{"formula": "MgO₂V", "sg": "P2/m", "case": "(10-2) facet", "xc": "r2SCAN meta-GGA", "remark": "may be polar", "surface energy [J m⁻²]": 1.2}
{"formula": "Cu₃KO₆Zr₂", "sg": "P6₃/mcm", "case": "(21-30) facet", "xc": "r2SCAN meta-GGA", "remark": "perhaps lowered by a distortion", "surface energy [J m⁻²]": 0.9}
{"formula": "Sr2PdO3", "sg": "Pmm2", "case": "(110) surface", "xc": "r²SCAN+rVV10", "surface energy [J m⁻²]": 1.5}
{"formula": "Ga₃S₁₁TeY₁₅", "sg": "P1", "case": "(11-3) facet", "xc": "r2SCAN meta-GGA", "surface energy [J m⁻²]": 0.7}
{"formula": "Al₂GaN₅SiZn", "sg": "P2₁", "case": "(102) facet", "xc": "r2SCAN meta-GGA", "surface energy [J m⁻²]": 2.0}
{"formula": "Na₂GeO₃ (sodium germanate)", "sg": "Cc", "case": "(110) facet", "xc": "r2SCAN meta-GGA", "surface energy [J m⁻²]": 0.6}
{"formula": "Mg5Sn3Si2P10", "sg": "I-4", "case": "(101) surface", "xc": "r²SCAN+rVV10", "remark": "may be polar", "surface energy [J m⁻²]": 1.1}
{"formula": "FeAl (iron monoaluminide)", "sg": "P4/mmm", "case": "(110) facet", "xc": "r2SCAN meta-GGA", "surface energy [J m⁻²]": 1.8}
{"formula": "Br₈Li₂Sn₃", "sg": "C2/m", "case": "(201) facet", "xc": "r2SCAN meta-GGA", "surface energy [J m⁻²]": 0.1}
{"formula": "Fe₃NbNiSc", "sg": "R3m", "case": "(01-15) facet", "xc": "r2SCAN meta-GGA", "surface energy [J m⁻²]": 2.3}
{"formula": "Cd₇Hg₈O₁₆Pt", "sg": "P2₁/c", "case": "(021) facet", "xc": "r2SCAN meta-GGA", "surface energy [J m⁻²]": 0.4}
{"formula": "Co₈Si", "sg": "I4/mmm", "case": "(100) facet", "xc": "r2SCAN meta-GGA", "surface energy [J m⁻²]": 2.4}
{"formula": "PdSbZr", "sg": "Pnma", "case": "(112) facet", "xc": "r2SCAN meta-GGA", "surface energy [J m⁻²]": 1.2}
{"formula": "CsMoO₇Tc", "sg": "Pmn2₁", "case": "(010) facet", "xc": "r²SCAN+U+rVV10", "surface energy [J m⁻²]": 0.2}
{"formula": "CN₃Ti₆", "sg": "P2₁/m", "case": "(10-2) facet", "xc": "r2SCAN meta-GGA", "surface energy [J m⁻²]": 2.1}
{"formula": "TaB (tantalum monoboride)", "sg": "Cmcm", "case": "(010) facet", "xc": "r2SCAN meta-GGA", "surface energy [J m⁻²]": 3.4}
{"formula": "As₈Bi₂₂MoTe₂₄Y", "sg": "Cm", "case": "(100) facet", "xc": "r²SCAN+rVV10", "remark": "may be polar", "surface energy [J m⁻²]": 0.3}
{"formula": "PtSn₄Te₂", "sg": "P-3m1", "case": "(0001) facet", "xc": "r2SCAN meta-GGA", "surface energy [J m⁻²]": 0.1}
{"formula": "Fe₃Pd₅", "sg": "Cmmm", "case": "(111) facet", "xc": "r2SCAN meta-GGA", "surface energy [J m⁻²]": 1.8}
{"formula": "O₆Si₂Ti", "sg": "C2", "case": "(001) facet", "xc": "r2SCAN meta-GGA", "surface energy [J m⁻²]": 0.6}
{"formula": "Cl₅Cs₂CuPd", "sg": "P4/mmm", "case": "(211) facet", "xc": "r2SCAN meta-GGA", "remark": "perhaps lowered by a distortion", "surface energy [J m⁻²]": 0.1}
{"formula": "Al₃CZr₅", "sg": "P6₃/mcm", "case": "(11-22) facet", "xc": "r2SCAN meta-GGA", "surface energy [J m⁻²]": 1.9}
{"formula": "CaGe₂Th₂", "sg": "P4/mbm", "case": "(100) facet, another cut", "xc": "r2SCAN meta-GGA", "surface energy [J m⁻²]": 1.1}
{"formula": "As₂CoMn", "sg": "P-3m1", "case": "(01-12) facet", "xc": "r2SCAN meta-GGA", "surface energy [J m⁻²]": 1.1}